First-principles data

* tetragonal RuV2 (space group No. 139): DFT (r2SCAN) magnetization M 0.00 μB/atom
* tetragonal Zn2NCl (space group No. 115): DFT (r2SCAN) magnetization M 0.00 μB/atom
* orthorhombic CoZn2O3 (space group No. 36): DFT (r2SCAN) calculated density 5.58 g/cm3, E_compound − E_competing phases 50 meV per atom, E_coh per atom 4.14 eV atom⁻¹
* hexagonal AlPt2Y (space group No. 194), temperature: 300: PET-MAD, anharmonic (SCPH), static frequency at 300 K, on a structure that the potential relaxed and DFT didn't static frequency of the lowest Γ-point optical phonon at 300 K from SCPH with a machine-learned potential 62 cm-1